GaOI (space group #29); r²SCAN+D4; energy per unit area required to peel a layer from the bulk 14.1 meV/Å²